DFT results

r2SCAN meta-GGA gives hexagonal Ca₃Au₅ [P6̄2m, No. 189] a real relative permittivity (n² − k²) at 633 nm of -9.2 and an imaginary relative permittivity (2nk) at 633 nm of 11.

r2SCAN meta-GGA predicts that tetragonal Ni₄CuGa₃ [P4/mmm, No. 123] has a real relative permittivity (n² − k²) at 633 nm of -5.1 and an imaginary relative permittivity (2nk) at 633 nm of 13.

r2SCAN meta-GGA gives tetragonal Sr₂ScPt₇P₃ [I4̄m2, No. 119] a real relative permittivity (n² − k²) at 633 nm of -2.3 and an imaginary relative permittivity (2nk) at 633 nm of 19.

r2SCAN meta-GGA predicts that BaPd2Sn2 [P21/m] has a real relative permittivity (n² − k²) at 633 nm of -11 and an imaginary relative permittivity (2nk) at 633 nm of 12.

r2SCAN meta-GGA predicts that orthorhombic Ca₃NiSn₄ [Pmmn, No. 59] has a real relative permittivity (n² − k²) at 633 nm of 1.2 and an imaginary relative permittivity (2nk) at 633 nm of 15.

r2SCAN meta-GGA gives hexagonal NbRhP [P6̄2m, No. 189] a real relative permittivity (n² − k²) at 633 nm of 0.99 and an imaginary relative permittivity (2nk) at 633 nm of 28.

r2SCAN meta-GGA gives tetragonal YPt₄Zn₈ [I4/mmm, No. 139] a real relative permittivity (n² − k²) at 633 nm of -9.6 and an imaginary relative permittivity (2nk) at 633 nm of 8.7.

r2SCAN meta-GGA gives monoclinic Ba₃Ca₂Au₄ [C2/m, No. 12] a real relative permittivity (n² − k²) at 633 nm of -7.7 and an imaginary relative permittivity (2nk) at 633 nm of 6.8.

r2SCAN+rVV10 predicts that La5PTe4 [I4/mmm] has a real relative permittivity (n² − k²) at 633 nm of 3.2 and an imaginary relative permittivity (2nk) at 633 nm of 2.7.

r2SCAN meta-GGA predicts that hexagonal Sc₃PdAu₂In₃ [P6̄2m, No. 189] has a real relative permittivity (n² − k²) at 633 nm of 0.02 and an imaginary relative permittivity (2nk) at 633 nm of 30.

r2SCAN meta-GGA gives tetragonal CaCuGaGe₂ [I4̄m2, No. 119] a real relative permittivity (n² − k²) at 633 nm of 8.3 and an imaginary relative permittivity (2nk) at 633 nm of 21.

r2SCAN meta-GGA gives YNb2Pd9 [I4/mmm] a real relative permittivity (n² − k²) at 633 nm of 13 and an imaginary relative permittivity (2nk) at 633 nm of 27.